Task: estimate the rev-vdW-DF2//r²SCAN+rVV10 result for the reaction HfCl4 → HfCl3* + Cl* at a full inhibitor layer of methanethiol (bound by MeSH + OH* → CH3S* + H2O; 3.3 per nm²) on a-HfO2 (6.7 OH/nm²) (1.19 nm² cell) (remark: not checked against measurements; one patch of a glass that a learned potential made).
Answer: energy of the adsorbed products relative to the separated reactants -1.05 eV

Q: What does r²SCAN+rVV10 give for the reaction CoCp(CO)2 → Co(C5H5)(CO)* + CO (CoCp(CO)2 = dicarbonyl(cyclopentadienyl)cobalt) at a full inhibitor layer of bis(dimethylamino)dimethylsilane (bound by SiMe2(NMe2)2 + H* → SiC4H12N* + C2H7N; 2.1 per nm²) on amorphous SiO2 with 4.1 OH per nm² (1.45 nm² cell) (remark: not checked against measurements; one patch of a glass that a learned potential made; the slab has a lower form)?
A: The energy of the adsorbed products relative to the separated reactants is 1.44 eV and the energy of the separated products relative to the separated reactants is 1.64 eV.

Task: estimate the r²SCAN+rVV10 result for the reaction Mo(cht)(CO)3 → C10H7MoO3* + H* (by C-H scission, on the surface's metal atoms; Mo(cht)(CO)3 = tricarbonyl(cycloheptatriene)molybdenum) at a full inhibitor layer of pyridine (bound by pyridine → C5H4N* + ½ H2; 4.5 per nm²), less one molecule per cell, on clean TiN(100) (1.78 nm² cell) (remark: not checked against measurements; a product has no bond to the surface, and might desorb).
Answer: energy of the adsorbed products relative to the separated reactants 0.39 eV

Task: estimate the RPBE//r²SCAN+rVV10 result for the reaction C5H14NSi* → CH2* + C4H12NSi* at a full inhibitor layer of (dimethylamino)trimethylsilane (bound by SiMe3(NMe2) → SiC5H14N* + ½ H2; 2.2 per nm²) on bare Ru(10-10) (0.92 nm² cell) (remark: r2SCAN+rVV10 missed its lab check on layers' densities and losses; its electronic state is in doubt; r2SCAN+rVV10's magnetism here may be an artefact; the products may lie far above their lowest places).
Answer: reaction energy ΔE, products in the adsorbed state -0.17 eV